| compound | case | functional | remark | result |
|---|---|---|---|---|
| a-HfO2 functionalized with OH at 6.7 groups/nm² | Cl atom (bonded to Hf of the surface; accepting an H bond from O) of reacted SOCl2 (split into ClO2S (with O from the slab, on Hf) and Cl (on Hf)), areal coverage of 0.84 per square nanometer | PBEsol ΔSCF on r2SCAN+rVV10 geometries | its lab check passed, but had no case like this; one small patch, and a learned potential made the glass; other products may be lower | Cl 2p3/2 binding energy (referenced to the vacuum level of the adsorbate-free surface, calibrated to one measured line) 202.03 eV |
| O(2×2)/Ru(0001) surface with hcp-site O at 1/4 ML coverage | Cl atom (bonded to Si, and to Ru of the surface) of intact adsorbed SiH3Cl, areal coverage of 0.99 per square nanometer | RPBE ΔSCF on r2SCAN+rVV10 geometries | its lab check passed, but had no case like this; at best metastable, as a reacted form is lower | Cl 2p3/2 binding energy (referenced to the Fermi level, calibrated to one measured line) 199.98 eV |
| hydroxylated α-Al2O3(0001) (15.3 bridging OH/nm²) | Cl atom (in Cl2HHfO; bonded to Hf; accepting an H bond from O; Cl-Hf 2.43 Å) of the adsorbed product of the step O-HfCl3* + H2O → O-HfCl2(OH)* + HCl (earlier: HfCl4 binds at O-H and loses Cl as HCl), areal coverage of 0.73 per square nanometer | r2SCAN ΔSCF on r2SCAN+rVV10 geometries | its lab check passed, but had no case like this; the product may have lower forms | Cl 2p3/2 binding energy (referenced to the vacuum level of the adsorbate-free surface, calibrated to one measured line) 203.04 eV |
| α-cristobalite SiO2(101) with 4.9 single silanols per nm² | Cl atom (in Cl2H2NSi; bonded to Si; one of 2 alike) of the adsorbed product of the step O-SiCl3* + NH3 → O-SiCl2(NH2)* + HCl (earlier: SiCl4 binds at O-H and loses Cl as HCl), coverage 0.61 per nm² | r2SCAN ΔSCF on r2SCAN+rVV10 geometries | its lab check passed, but had no case like this; the product may have lower forms | Cl 2p3/2 binding energy (referenced to the vacuum level of the adsorbate-free surface, calibrated to one measured line) 205.85 eV |